Computed values

r2SCAN+rVV10 predicts that hydroxylated MgO(111), with 13.1 bridging OH per nm², after adsorbing 6.6 HCl per nm² (0.92 nm² cell) (remark: a rebuilt layer, which a real surface needn't reach; from a provisional projection) has an arithmetic mean of the Cl-Mg ICOHP over added Cl atoms bonded to 1 Mg of -1.86 eV and an ICOBI_avg (Cl–Mg) for added Cl with 1 Cl–Mg bonds of 0.25.